Simulation summary

| formula | space group | system | theory | remark | result |
|---|---|---|---|---|---|
| NbZrHf2O8 | Amm2 | +4.5% [001]/[010] shear strain | DFT (PBEsol) | - | strain energy per atom 1.894 meV per atom; shear stress σs 1.292 GPa |
| CsBiO3 | Pm-3m | -2.4% uniaxial strain along [001], other dimensions held | DFT (PBEsol) | - | strain energy per atom 6.292 meV per atom; uniaxial normal stress (compression negative) -5.218 GPa |
| ordered Hf0.5Zr0.5TiNbN3 | P3m1 | +2.4% biaxial strain parallel to (0001) | DFT (PBEsol) | doubtful | strain energy per atom 15.97 meV per atom |
| AgCu2Al3 | P2/m | +1.5% shear strain between [100] and [010] | PET-OMat-S (machine-learned potential) | - | strain energy per atom 0.361 meV per atom; shear stress σs 0.549 GPa |
| zinc-blende InAs | F-43m | +2.25% biaxial strain in the (110) plane, other dimensions held | GFN1-xTB (tight binding) | - | strain energy per atom 9.793 meV per atom; average in-plane stress (tensile positive) 2.361 GPa |
| AlInZn3O6 | R3m | -0.5% biaxial strain parallel to (0001) | r2SCAN meta-GGA | - | strain energy per atom 0.625 meV per atom; average in-plane stress (tensile positive) -1.509 GPa |
| ordered NiGe0.5Si0.5 | P21 | +2% biaxial strain parallel to (001) | PET-OMat-S (machine-learned potential) | - | strain energy per atom 3.540 meV per atom; average in-plane stress (tensile positive) 2.445 GPa |
| Ni3GeSi2 | Pmm2 | +2% biaxial strain in the (001) plane, other dimensions held | MACE-MPA-0 (machine-learned potential) | - | strain energy per atom 9.494 meV per atom; average in-plane stress (tensile positive) 5.976 GPa |
| AlScGa2O6 | P1 | +1% biaxial strain parallel to (100) | PET-OMAD-S+D3(BJ) (machine-learned potential) | - | strain energy per atom 1.451 meV per atom; average in-plane stress (tensile positive) 2.171 GPa |
| zinc aluminate spinel | - | -1.5% biaxial strain parallel to (001) | revPBE | - | strain energy per atom 3.567 meV per atom; average in-plane stress (tensile positive) -3.823 GPa |
| Sn2PbBaF8 | - | two-dimensional (2D) nanosheet, under an in-plane biaxial strain of +1.5% | PBE+D3(BJ) | - | strain energy per atom 2.309 meV per atom; mean in-plane 2D stress (positive = tensile) 0.845 N/m |
| Sn2GeSeTe2 | P-3m1 | +3.6% [0001]/[1-100] shear strain | DFT (PBE) | - | strain energy per atom 5.766 meV per atom; shear stress σs 1.775 GPa |
| ordered Zr0.5Ti0.5O2 | Cm | -1.2% biaxial strain parallel to (010) | DFT (PBEsol) | - | strain energy per atom 3.898 meV per atom; average in-plane stress (tensile positive) -3.871 GPa |
| vanadium(III) oxide chloride (VOCl) | - | two-dimensional (2D) nanosheet, under an in-plane biaxial strain of -2.4% | SevenNet-l3i5 (machine-learned potential) | - | strain energy per atom 9.923 meV per atom; mean in-plane 2D stress (positive = tensile) -3.167 N/m |
| VTaO5 | P21/m | +1% axial strain in the [100] direction | PET-OMat-S (machine-learned potential) | - | strain energy per atom 0.578 meV per atom; uniaxial normal stress (compression negative) 1.319 GPa |
| GaBNP | P-6m2 | +0.8% axial strain in the [11-20] direction | revPBE+D3(BJ) | - | strain energy per atom 1.066 meV per atom; uniaxial normal stress (compression negative) 3.017 GPa |
| MgInAlO4 | R3m | -1% uniaxial strain along [1-100] | DFT (PBE) | - | strain energy per atom 0.598 meV per atom; uniaxial normal stress (compression negative) -1.647 GPa |
| ordered Ba0.5Ca0.5TiO3 | P4mm | -3% biaxial strain parallel to (001) | MACE-MPA-0 (machine-learned potential) | - | strain energy per atom 4.388 meV per atom; average in-plane stress (tensile positive) -1.413 GPa |
| InCu2ScO4 | P-3m1 | +1% biaxial strain parallel to (0001) | r2SCAN meta-GGA | - | strain energy per atom 1.778 meV per atom; average in-plane stress (tensile positive) 2.132 GPa |
| Sn3STe2 | P-3m1 | -2% axial strain in the [0001] direction | DFT (PBEsol) | - | strain energy per atom 1.599 meV per atom; uniaxial normal stress (compression negative) -0.885 GPa |
| ordered Cd0.5Zn0.5O | P3m1 | +1% biaxial strain parallel to (0001) | PET-OMat-S (machine-learned potential) | - | strain energy per atom 1.310 meV per atom; average in-plane stress (tensile positive) 1.403 GPa |
| TaWMoP3 | Cm | -3% biaxial strain in the (100) plane, other dimensions held | PET-MAD-S 1.6 (machine-learned potential) | - | strain energy per atom 40.34 meV per atom; average in-plane stress (tensile positive) -15.69 GPa |
| cubic caesium cadmium chloride | Pm-3m | +3% biaxial strain parallel to (001) | DFT (PBEsol) | - | strain energy per atom 9.926 meV per atom; average in-plane stress (tensile positive) 1.797 GPa |
| alpha-trisilicon tetranitride | - | -1.5% biaxial strain parallel to (11-20), zero out-of-plane strain | GFN1-xTB (tight binding) | - | strain energy per atom 7.236 meV per atom; average in-plane stress (tensile positive) -7.009 GPa |